r²SCAN run on Si3C (space group P-4m2, no. 115) finished: magnetic moment per atom = 0.00 μ_B/atom
r²SCAN run on Ti3RuOs2 (space group P-3m1, no. 164) finished: magnetic moment per atom = 0.00 μ_B/atom